DFT results

When LaGe (lanthanum monogermanide) (space group Cmcm, #63) is calculated with MACE-MPA-0 (machine-learned potential), the formation enthalpy is -0.54 eV/atom.
We ran optB88-vdW on wurtzite HgTe (space group P63mc) (started as Cmc21) and found that its formation enthalpy is -0.17 eV/atom. Measurements on HgTe (F-43m) find a formation enthalpy of -7.6 kcal/mol (298 K).
When Ge2VSbTe5 (space group P3m1) is calculated with DFT-r2SCAN (remark: doubtful: it includes the strain energy of another functional's geometry), the formation enthalpy is -0.15 eV/atom.
When PbCdSSe (space group Pmm2, #25) is calculated with PET-OMat-S (machine-learned potential), the formation enthalpy is -0.47 eV/atom.
When CsTlCoO$_{2}$ (space group Cccm, #66) is calculated with PBE+U, the formation enthalpy is -1.03 eV/atom.
When In$_{2}$O$_{3}$ (indium oxide) (space group C2/m, #12) is calculated with DFT (LDA) (remark: doubtful: it includes the strain energy of another functional's geometry), the formation enthalpy is -1.86 eV/atom. Experiment gives In2O3 (Ia-3) a formation enthalpy of -930.9 kJ/mol (298 K).
When Cd$_{5}$HgS$_{5}$Se (space group P31m, #157) is calculated with PBEsol+D3(BJ) (remark: doubtful: it includes the strain energy of another functional's geometry), the formation enthalpy is -0.56 eV/atom.
When HfSi6C7 (space group R3m) is calculated with r2SCAN+rVV10, the formation enthalpy is -0.26 eV/atom.
We ran r2SCAN+rVV10 on ordered Ge$_{0.5}$Si$_{2}$Sn$_{0.5}$C$_{2}$ (space group P3m1, #156) (remark: doubtful: it includes the strain energy of another functional's geometry) and found that its formation enthalpy is 0.20 eV/atom.
We ran DFT (LDA) on GeTiCSn (space group R3m, #160) and found that its formation enthalpy is 0.29 eV/atom.
We ran SevenNet-0 (machine-learned potential) on SnSi$_{5}$Ge$_{6}$ (space group Pmm2, #25) and found that its formation enthalpy is 0.01 eV/atom.
We ran PET-MAD-S 1.6 (machine-learned potential) on SnPbGa$_{2}$P$_{2}$As$_{2}$ (space group Cm, #8) and found that its formation enthalpy is -0.05 eV/atom.
We ran DFT-PBEsol on cubic perovskite SRO and found that its formation enthalpy is -1.85 eV/atom.
When SiC (silicon carbide) (space group P3m1, #156) is calculated with DFT-PBE, the formation enthalpy is 0.46 eV/atom. As measured, SiC (cubic, beta, F-43m) has a formation enthalpy of -65.3 kJ/mol, or -0.338 eV/atom (298.15 K).
We ran SevenNet-l3i5 (machine-learned potential) on CdInAlO4 (space group Imma) and found that its formation enthalpy is -1.92 eV/atom.
We ran DFT-PBEsol on Cd5S2SeTe2 (space group R3m) and found that its formation enthalpy is -0.47 eV/atom.